DFT results

Crystal & Space group & Functional & Bulk modulus [GPa] \\
\hline
tetragonal VTa$_{2}$ & No. 139 & GGA-PBEsol & 202 \\